DFT results

Si(100)-(2×1), with one OH and one H on each dimer, and every OH on the same side of the row, Si atom (in SiH2; bonded to 2 H, and to 2 O of the surface) of the adsorbed product of the step O-H* + O-SiH2Cl* → (O)2SiH2* + HCl (earlier: SiH2Cl2 binds at O-H and loses Cl as HCl), coverage 0.85 per nm² | HSE06 ΔSCF on r²SCAN+rVV10 geometries (remark: not checked against measurements; the surface is metastable, as it has a lower form; the product may have lower forms) | Si 2p3/2 binding energy minus that of Si coordinated by 2 H and 2 Cl in gas-phase SiH₂Cl₂: -2.46 eV
m-HfO₂, defect pair of oxygen-site sulfur and hafnium-site scandium, charge +3, on the O site with 3 Hf at 2.04 to 2.14 Å, atom: O with 1 S at 1.64 Å, 2 Hf at 2.15 to 2.32 Å and 1 Sc at 2.39 Å, 1.6 Å from the defect | DFT (r2SCAN) | ground-state Bader charge of O: -1.26 e | Δq_Bader(O) relative to the pristine bulk: 0.03 e
a free-standing (110) film of 4 cation layers cut from rutile (P42/mnm) GeO2, 2×1 cell, with 1 × (O replaced by 2 F) on each face per 36 Å² cell | r²SCAN+rVV10 (remark: not checked against measurements; the k-mesh can miss a band edge) | average bulk-based EA of the two surfaces: 6.66 eV
pristine Al(100) after an uptake of 6.3 Cl atoms nm⁻², recoil ejection of AlCl from the surface, kick along the outward normal to the group fragment of 1 Al and 1 Cl as a whole with ligands that it shared with its neighbours, which has 7 Al-Al and 1 Cl-Al bonds to the surface and whose Al lies 5.03 Å below the highest atom, 1.27 nm² cell at 0 K | r²SCAN+rVV10 on r²SCAN geometries (remark: the same calculation in r2SCAN missed its lab check on differences between elements' cohesive energies) | frozen-atom removal energy (to take neutral fragment of 1 Al and 1 Cl far away with every atom frozen): 4.40 eV
near-interface O vacancy in HfO₂/GaN(0001), Ga-face (0001) GaN/a-HfO₂ interface 1, site 3.0 Å into the HfO₂, bonded to 3 Hf, EF = E_VBM of GaN, μ from O₂ molecules | DFT (r2SCAN) (remark: one site in one model; not checked against measurements) | formation energy (q = 0): 6.03 eV
the gas-phase protolysis TaH3Cp2 + CH3CH2OH → TaH3(CH3CH2O)Cp + CpH | PBE0-D3(BJ)//ωB97X-D3(BJ) (remark: the same calculation in ωB97M-V missed its lab check on transition metals' reaction enthalpies) | ΔH_rxn at 298 K: 81.1 kJ/mol
IrSi (Pnma), freestanding 3.14-nm-thick (001)-oriented thin film, 40-atomic-layer slab, Si-terminated on both sides, unrelaxed spacing of 0.89 Å to the subsurface Ir layer | DFT (r2SCAN) | separation of atomic planes 1 and 2 from the top after relaxation: 0.786 Å | separation of atomic planes 2 and 3 from the top after relaxation: 0.441 Å | separation of atomic planes 3 and 4 from the top after relaxation: 0.949 Å
centrosymmetric orthorhombic (Pbcn) HfO₂ with Mg dopants on 6.25% and Ta dopants on 12.5% of the metal sites, stress-free, Hf₂₆Ta₄Mg₂O₆₄ SQS supercell, one configuration | HSE06 on r²SCAN+rVV10 geometries (remark: not checked against measurements) | HOMO energy relative to the polar Pca2_1 phase, anion-aligned: -0.42 eV | conduction-band offset relative to the polar Pca21 phase (anion-aligned): 0.04 eV
a-TiSi₂O₆, one Kr atom, at one cell's bottleneck, in a ring of 2 Ti, 4 Si and 6 O atoms, centred 2.2 Å from the nearest atom of the undisturbed glass, closest contact Kr to O 2.73 Å | transition-state theory on r²SCAN+rVV10 (remark: not checked against measurements; a learned potential made the glass; bonds of the glass change; uncertain by an order of magnitude or more; a real film may be far more permeable) | log10 of that cell's dilute-gas permeability in mol/(m s Pa) at 25 °C: -43.5 | log10 of that cell's dilute-gas permeability in mol/(m s Pa) at 200 °C: -32.8 | log10 of that cell's dilute-gas permeability in mol/(m s Pa) at 400 °C: -27.4 | log10 of that cell's dilute-gas permeability in mol/(m s Pa) at 900 °C: -21.9
single Sb-for-Ru substitution 4.2 Å under the mixed Al–Ru termination of RuAl(110) | BEEF-vdW on rescaled rev-vdW-DF2 geometries (remark: the same calculation in rev-vdW-DF2 missed its lab check on pure metals) | formation energy of substitutional Sb at the Ru site relative to SbH₃(g) − 3/2 H₂(g) and Ru(s): 0.43 eV
reaction Ir(acac)(CO)2* → Ir(acac)(CO)* + CO* on Ir(111) precovered with 5.6 CO per nm², 1.61 nm² cell, acac: acetylacetonate | harmonic transition-state theory on RPBE//rev-vdW-DF2 (remark: may be too fast, as any rise to the separated fragments isn't counted; the reactant is unbound in this method, so this means little) | lg(k_fwd/s⁻¹) at 200 °C: 7.3 | lg(k_fwd/s⁻¹) at 300 °C: 8.4 | lg(k_fwd/s⁻¹) at 400 °C: 9.2
an In vacancy with added H near the interface of amorphous HfO2 on amorphous In2O3, 0.8 Å into the amorphous In2O3 from interface 1 | hybrid DFT (HSE06) (remark: one site in one model; includes a wider rearrangement of the stack; not checked against measurements) | ΔE_pass relative to H₂ molecules, EF at mid-gap of a-In₂O₃ (negative = exothermic): -2.40 eV
bixbyite In₂O₃ (Ia3̄), defect pair of indium-site gallium and indium-site magnesium, charge 0, spin 1/2, on the In site with 6 O at a mean 2.18 Å and the In site with 6 O at a mean 2.19 Å, about C1 symmetry, nucleus: Mg with 6 O at 2.09 to 2.19 Å, part of the defect, 2.15 Å from the atom with the most spin | hybrid DFT (HSE06) (remark: a lower, rearranged state exists; the isotropic part lacks core polarization) | smallest-magnitude principal value of the ²⁵Mg hyperfine tensor: 3.13 MHz | intermediate-magnitude principal value of the ²⁵Mg hyperfine tensor: 3.80 MHz | magnesium-25 hyperfine interaction along the principal axis of strongest coupling: 3.88 MHz
Ru (P6₃/mmc), ordered substitutional alloy with Y occupying 1/16 of the Ru sites, cell formula Ru₁₅Y, SG P6̄m2, charge 0 | DFT (r2SCAN) (remark: good to about 1 Å³) | volume change per Y atom relative to the pure host: 10.0 Å³
nitrogen vacancy near the Si₃N₄/Si(001) interface, 2.1 Å inside amorphous Si₃N₄ from interface 1, site with 3 bonds to Si, EF set at EV of Si, exchange with N₂ molecules | DFT (r2SCAN) (remark: one site in one model; a lower state of another sort isn't counted; not checked against measurements) | formation energy (q = +1): 3.59 eV
interstitial O₂ in amorphous In-Zn-O (In:Zn = 1:5), at a site beside a void where it rests at charge 0 as a triplet O2 molecule, with O bonded to Zn at 2.33 Å, Zn at 2.38 Å, Zn at 2.41 Å, and O bonded to Zn at 2.23 Å, Zn at 2.45 Å | hybrid DFT (HSE06) (remark: a learned potential made the glass; not checked against measurements, and a related check on crystals missed; one site in one model) | (1-/2-) level's depth below the conduction band minimum: 0.20 eV